formula & symmetry & system & method & remark & result \\
\hline
reaction Ir(CH2CHCHCH2)(Cp)* + O* → Ir(CH2CHCCH2)(Cp)* + OH* on Ir(211) precovered with 7.7 O per nm² & - & lateral cell area: 1.82 nm² & harmonic transition-state theory on rev-vdW-DF2 & this method missed its lab check on clean surfaces' barriers; may be too fast, as any rise to the separated fragments isn't counted & 200 °C forward rate constant per site at unit coverages, log10(k/s⁻¹) 2.2; 300 °C forward rate constant per site at unit coverages, log10(k/s⁻¹) 4.2; 400 °C forward rate constant per site at unit coverages, log10(k/s⁻¹) 5.6 \\
amorphous 3:2:1 indium-gallium-zinc oxide & - & O atom (neighbours Ga at 1.86 Å (which has 4 O), Ga at 1.93 Å (5 O), In at 2.28 Å (6 O), In at 2.37 Å (6 O)), pristine structure from quench run 8 & LAK ΔSCF on r2SCAN geometries & not checked against measurements; a learned potential made the glass & core-electron binding energy shift ΔCEBE of O 1s from the O mean in the defect-free film 0.43 eV \\
a-As$_{2}$Se$_{3}$ & - & one CH4 molecule, lowest-energy site in one cell, centered 2.72 Å from the nearest atom of the pristine glass, shortest contact H–Se 3.02 Å & r2SCAN+rVV10 & not checked against measurements; a learned potential made the glass & solution energy E$_{sol}$ (gas-phase reference, negative = bound) -0.26 eV; ZPE correction to the solution energy 0.03 eV \\
β-Si3N4 & P63/m & Tc on Si's site, charge +1, spin 1, about Cs symmetry, nucleus: Si with 4 N at 1.71 to 1.75 Å, 3.13 Å from the atom with the most spin & r2SCAN on HSE06 geometries & the isotropic part lacks core polarization & ²⁹Si Fermi contact term -8.05 MHz; ²⁹Si dipolar hyperfine coupling T (A∥ = a$_{iso}$ + 2T) -1.13 MHz \\